Within rev-vdW-DF2, Ru(acac)2(CO)2 adsorbed on Al-terminated RuAl(100) precovered with 14.9 Al per nm² (1.61 nm² cell, acac: acetylacetonate) (remark: the program warned about an electronic state; an adsorbed state may be short-lived; the layer is metastable) is found to have a largest Ru-C bond length inside the adsorbate of 2.02 Å.